Calculated properties

| Compound | Space group | Case | Theory | Remark | Result |
|---|---|---|---|---|---|
| amorphous 3:2:1 indium-gallium-zinc oxide | - | O atom (neighbours Ga at 1.83 Å (which has 4 O), Zn at 2.06 Å (4 O), In at 2.14 Å (5 O), Zn at 2.16 Å (5 O); 2.58 Å from the defect) at an O vacancy (charge +2; the missing O was bonded to 2 In and 1 Ga; nearest metals In at 2.2 Å, Ga at 2.3 Å, In at 2.6 Å, In at 3.0 Å and Ga at 3.4 Å), broadening = 1 eV, energy calibrated to expt. ZnO peak | r²SCAN with a full core hole | such values missed their lab check; a learned potential made the glass | onset of the O K-edge absorption (where the cross-section reaches 0.25 Mb) 532.00 eV; centroid of the O K-edge absorption (over 528 to 548 eV) 538.49 eV; peak energy of the O K-edge absorption (the only peak) 537.2 eV |
| beta-Ga$_{2}$O$_{3}$ | C2/m | vacancy-F pair (V$_{\mathrm{Ga}}$–F$_{\mathrm{O}}$), Ga site with 4 O neighbours at a mean 1.84 Å and O site with 3 Ga neighbours at a mean 1.91 Å, magnetic moment 1 μ_B at q = -1 and 0 μ_B at q = -2, metastable configuration at q = -1 | hybrid DFT (HSE06) | the host also self-traps holes; such energies were too low in their lab check | vertical emission energy if radiative (hole capture at charge -2) 0.45 eV; vertical photoionization energy (hole release from charge -1) 2.89 eV |
| trigonal Te | P3$_{1}$21 | interstitial W atom | hybrid DFT (HSE06) | an unsure finite-size correction; a lower state may be missing; spin-orbit coupling matters here, and is left out; less sure for a partly filled d or f shell; a charge may not be stable; this method missed its lab check | transition level above valence band (+3/+1) 0.15 eV; transition level below conduction band (+3/+1) 0.47 eV |
| fragmentation of adsorbed CH$_{3}$C(CH$_{3}$)NCHCH into CH$_{3}$C(CH$_{3}$)N and C$_{2}$H$_{2}$ adspecies on Al-terminated Ni$_{2}$Al$_{3}$(10-11) | - | - | harmonic transition-state theory on rev-vdW-DF2 | this method missed its lab check on barriers | log10 of the forward rate constant in s⁻¹ (200 °C) 5.4; log10 of the forward rate constant in s⁻¹ (300 °C) 7.1; log10 of the forward rate constant in s⁻¹ (400 °C) 8.3; log10 of the backward rate constant in s⁻¹ (300 °C, per site at unit coverages) -2.1 |
| NiCl2(10-14) with one added NiCl2 unit | - | added Ni atom (originally bonded to 4 Cl) carrying 2 OCH3 (the surface has 2 Cl fewer), 1.44 nm² cell | r²SCAN+rVV10 | - | Bader charge of the Ni atom 1.10 e; total Bader charge of the ligands -1.09 e; outward displacement of the Ni atom 0.73 Å; length of the Ni atom's shortest bond to the surface 2.12 Å; number of the Ni atom's remaining bonds to the surface 1 |
| N$_{2}$H$_{4}$ on clean InP(110) | - | molecularly adsorbed at 0.68 per nm² | r²SCAN+rVV10 | - | net Bader charge on the adsorbate 0.07 e; vacuum level shift on adsorption -0.30 eV |
| TiN(111), with a full layer of NH in the places of the next N | - | C atom (in CO2; bonded to 2 O, and to N of the surface) of reacted CO2 (turned into CHNO2 (with NH from the slab, on Ti)), coverage 1.08 per nm² | r²SCAN ΔSCF on r²SCAN+rVV10 geometries | not checked against measurements; an idealized termination; other products may be lower | core-level C 1s binding-energy shift (relative to C bonded to 2 O in gaseous CO2, after adding the adsorbate-free surface's work function) -7.17 eV; initial-state part of the C 1s shift (relative to C bonded to 2 O in gaseous CO2, after adding the adsorbate-free surface's work function) -3.24 eV; final-state (screening) part of the C 1s shift (relative to C bonded to 2 O in gaseous CO2, after adding the adsorbate-free surface's work function) -3.93 eV |
| single Pd atom inserted into an amorphous SiN:H network with 20 at.% H | - | q = 0, ensemble mean over amorphous models, lowest-energy site in each | r²SCAN+rVV10 on r²SCAN geometries | not checked against measurements; the glass is a bond-switching model; the guest binds to a flaw of the glass in some cells | solution energy (against bulk Pd) 1.03 eV; solution energy (against a free Pd atom) -3.41 eV |
| bare Mo(110) | - | C atom (in C4H11NSi; bonded to 2 H and C, and to 3 Mo of the surface) of reacted SiH3(NEt2) (split into C4H11NSi (on Mo) and 2 × H (on Mo)), coverage 0.89 per nm² | PBEsol ΔSCF on r²SCAN+rVV10 geometries | not checked against measurements; other products may be lower | core-level C 1s binding-energy shift (relative to C bonded to 3 H and C in gaseous SiH3(NEt2), after adding the adsorbate-free surface's work function) -1.13 eV |
| RhAl | Pm-3m | Cr substitutional on Rh, chemical-potential range limited by precipitation of the pure elements or by vacancies forming spontaneously, without other compounds as competing phases | RPBE on r²SCAN geometries | not checked against measurements | solution energy (Rh-rich, Cr from bulk Cr) 1.92 eV; solution energy (Al-rich, Cr from bulk Cr) 0.33 eV |
| hydrogenated amorphous silicon (a-Si:H) containing 10% hydrogen (H$_{12}$Si$_{108}$ supercell) | - | reaction Si-Si + H2S → Si-SH + H-Si of one molecule with one Si-Si bond, single bond picked as typical, 2.29 Å, attacked Si with 1 H and 3 Si, leaving Si with 4 Si, bond angles to it 103°, 113° and 123° | rev-vdW-DF2 on r²SCAN+rVV10 geometries | the same calculation in r2SCAN+rVV10 missed its lab check on reaction energies; a learned potential made the glass; other bonds change too; some cells of the glass have a lower form; the attacked bond doesn't fully break | reaction energy (from the free gas and the empty glass, negative if favourable) 1.14 eV |
| Ti$_{2}$AlN | P6$_{3}$/mmc | one B atom captured by the Ti monovacancy | PBEsol on rescaled r²SCAN geometries | not checked against measurements | log10 of the vacancies per host atom needed to trap half of the B (100 °C) -10.5; log10 of the vacancies per host atom needed to trap half of the B (400 °C) -6.5; log10 of the vacancies per host atom needed to trap half of the B (800 °C) -4.7 |
| amorphous InGaO_x (In/Ga = 1/5) | - | O atom (of a hydroxyl; neighbours Ga at 1.83 Å (which has 4 O), Ga at 2.07 Å (5 O); H at 0.983 Å; 0.98 Å from the defect) at interstitial H (charge +1; as a hydroxyl; nearest metals Ga at 2.3 Å, Ga at 2.6 Å, Ga at 2.6 Å, Ga at 2.7 Å and Ga at 2.9 Å) | r²SCAN with half a core hole | such values missed their lab check; a learned potential made the glass | shift of the onset of the O K-edge absorption (relative to the same atom without the defect) 2.07 eV; shift of the centroid of the O K-edge absorption (relative to the same atom without the defect) 1.16 eV |
| unfunctionalized (10-10) face of ZnO in the wurtzite structure | - | surface Zn atom (bonded to 3 O, and to N of the adsorbate; 0.1 Å above the adsorbate-free surface's top heavy atom; one of 2 alike) beside the adsorbed product of the step SiH(NMe2)3 → SiH(NMe2)2* + NMe2*, at a coverage of 0.75/nm² | PBEsol ΔSCF on r²SCAN+rVV10 geometries | its lab check passed, but had no case like this; its calibration, in a metal, may not carry over; the product may have lower forms | core-level Zn 2p3/2 binding energy (from the vacuum level of the adsorbate-free surface, calibrated to one measured line) 1025.89 eV |
| Mn(CH$_{2}$N$_{5}$)(H$_{2}$O)$_{5}$+ + CH$_{2}$N$_{5}$- = Mn(CH$_{2}$N$_{5}$)$_{2}$(H$_{2}$O)$_{4}$ + H$_{2}$O (aqueous) | - | ligand, in any protonation state: 5-aminotetrazolate | PBE0-D3(BJ)/SMD//B3LYP-D4 with 12 explicit outer waters | the same calculation in ωB97M-V/SMD missed its lab check; the method's mean absolute error on like measurements is 3.3 log units | log10 of the binding constant at 25 °C 1.7 |
| wurtzite-type ZnO(0001) capacitor with Hf-terminated HfN(111) electrodes at zero bias | - | 8 cation planes thick, rock-salt HfN strained to fit the film, single domain, at the interface that the polarization points toward | r²SCAN+rVV10 | not checked against measurements; an interface reacted; the film reconstructed here | distance from the film's outermost cations to the electrode's first plane 3.17 Å; buckling of the electrode's first plane 0.00 Å; Bader charge of the nearer half of the electrode 12.33 e/nm²; mean Bader charge of the film's outermost O -1.38 e; greatest height of the film's O beyond its outermost cations 2.05 Å |